compound	system	functional	total spin magnetic moment of the cell [μB]	maximum local spin moment [μB]
hexagonal perovskite Ba₅Nb₄O₁₅	substitutional Ir impurity at the Nb site (6-fold site), 1 in 4	PBEsol	2	0.851